First-principles data

Q: What does r²SCAN give for a neutral Si-on-Ti antisite in Ti2CoNiSi8 (space group Cmmm) (24-atom cell, from the pure elements)?
A: The defect formation enthalpy ΔHf is 3.94 eV.

Q: What does PBE+D3(BJ) give for a neutral Ge-site vacancy (V_Ge) (site 2 of 2) in SiGe2N4 (space group P21/m, no. 11) (28-atom cell, from the pure elements) (remark: doubtful: it includes the strain energy of another functional's geometry)?
A: The defect formation enthalpy ΔHf is 9.29 eV.

Task: estimate the r²SCAN result for a neutral C vacancy (site 3 of 4) in GeSi4C4Sn (space group P3m1) (30-atom cell, from the pure elements).
Answer: defect formation enthalpy ΔHf 2.85 eV

Q: What does GGA-PBEsol give for a neutral N-site vacancy (V_N) in zirconium nitride (space group P63/mmc, no. 194) (36-atom cell, N-rich)?
A: The defect formation enthalpy ΔHf is 3.62 eV.

Task: estimate the GGA-PBEsol result for a neutral B-site vacancy (V_B) in europium hexaboride (space group Pm-3m, no. 221) (28-atom cell, Eu-rich).
Answer: defect formation enthalpy ΔHf 3.55 eV

Task: estimate the PET-OMat-S (machine-learned potential) result for a neutral Pt-site vacancy (V_Pt) in MnFePtNi (space group P4mm, no. 99) (32-atom cell, from the pure elements).
Answer: defect formation enthalpy ΔHf 2.29 eV

Task: estimate the GGA-PBE result for a neutral Cu-site vacancy (V_Cu) in CoCu2Al3 (space group P4/mmm, no. 123) (24-atom cell, from the pure elements) (remark: doubtful: it includes the strain energy of another functional's geometry).
Answer: defect formation enthalpy ΔHf 0.13 eV

Task: estimate the r2SCAN+SOC result for a neutral Cu-site vacancy (V_Cu) in ThCu2H2 (space group P6/mmm, no. 191) (30-atom cell, from the pure elements) (remark: doubtful: it includes the strain energy of another functional's geometry).
Answer: defect formation enthalpy ΔHf 0.58 eV

Q: What does WC give for a neutral Si vacancy in diamond cubic Si (space group Fd-3m) (32-atom cell, from the pure elements) (remark: doubtful: it includes the strain energy of another functional's geometry)?
A: The defect formation enthalpy ΔHf is 3.70 eV.
Experiment gives Si (Fd-3m) a vacancy formation energy of 4 eV (single crystal, approximate value, deduced from VH4 complex concentration, quenching of hydrogen-doped samples).

Q: What does GGA-PBEsol give for a neutral Al-site vacancy (V_Al) (site 1 of 3) in Al3B5N8 (space group Cm, no. 8) (32-atom cell, from the pure elements)?
A: The defect formation enthalpy ΔHf is 6.79 eV.

Task: estimate the PET-OMat-S (machine-learned potential) result for a neutral I-site vacancy (V_I) in Hg2AsI (space group R3m, no. 160) (28-atom cell, from the pure elements).
Answer: defect formation enthalpy ΔHf 1.58 eV

Q: What does PBE+D4 give for a neutral Ga-site vacancy (V_Ga) in GaAlAsSb (space group R3m, no. 160) (under +0.8% of biaxial strain in the (0001) plane (on the ordered crystal's own axes), 28-atom cell, from the pure elements) (remark: doubtful)?
A: The defect formation enthalpy ΔHf is 2.22 eV.

Task: estimate the r²SCAN result for neutral C on the N site (C_N) (site 2 of 2) in Hf4CN2 (space group Cmme, no. 67) (28-atom cell, from the pure elements) (remark: doubtful: it includes the strain energy of another functional's geometry).
Answer: defect formation enthalpy ΔHf 1.76 eV

Task: estimate the SevenNet-0 (machine-learned potential) result for a neutral native Al interstitial (Al_i) in GaAl3N4 (space group P3m1, no. 156) (32-atom cell, from the pure elements).
Answer: defect formation enthalpy ΔHf 5.52 eV

Q: What does AM05 give for a neutral Ga-site vacancy (V_Ga) (next to 4 P) in Ga4Al2P5N (space group C2, no. 5) (36-atom cell, from the pure elements) (remark: doubtful: it includes the strain energy of another functional's geometry)?
A: The defect formation enthalpy ΔHf is 4.00 eV.

Task: estimate the LAK result for neutral Sb on the P site (Sb_P) in Al2PSb (space group P-4m2, no. 115) (32-atom cell, from the pure elements) (remark: doubtful: it includes the strain energy of another functional's geometry).
Answer: defect formation enthalpy ΔHf 0.90 eV